Calculated properties

rhombohedral ZrUC2 (space group R-3m, #166), neutral carbon vacancy defect (VC), C-rich limit | r2SCAN | formation enthalpy: 1.79 eV
DyMoB4 (space group Pbam) | r2SCAN+rVV10 | mass per unit volume: 7.96 g/cm^3 | decomposition energy ΔEd (compound minus competing phases): -43 meV atom⁻¹
orthorhombic Ni2CoTi (space group Amm2, #38), neutral nickel vacancy defect (VNi) | r2SCAN | net magnetic moment of the vacancy supercell relative to the pristine supercell: -0.17 Bohr magnetons
orthorhombic Ni5SrAs3 (space group Cmcm, #63) | r2SCAN | volume: 14.9 Å^3/atom
MnFe4Ga (space group P-1), (1-22) surface | r2SCAN | work function: 4.62 eV
CsAlS3 (space group P21/c) | r2SCAN+rVV10 | shear modulus of elasticity: 9 GPa | modulus of elasticity in tension: 23 GPa
cubic Zr31CrN32 (space group Pm-3m, #221) | PBEsol | bulk modulus: 266 GPa
ScFePd6 (space group Fm-3m), (111) surface, sites: 1 | RPA, on RPBE's structures | RPA adsorption energy of O: -0.03 eV | adsorption energy of CO in the random phase approximation: -1.48 eV | adsorption energy difference (O minus CO) in the random phase approximation: 1.45 eV
Ba3Sn5 (space group Cmcm) | PBEsol | shear modulus of elasticity: 20 GPa | modulus of elasticity in tension: 50 GPa
orthorhombic FeTcDy (space group Imma, #74) | r2SCAN | bulk modulus: 130 GPa
columbite-type cadmium metavanadate | r2SCAN+rVV10 | shear modulus of elasticity: 51 GPa | modulus of elasticity in tension: 137 GPa
trigonal Ho2TeS2 (space group P-3m1, #164), neutral sulfur vacancy defect (VS), S-rich limit | r2SCAN | formation enthalpy: 4.39 eV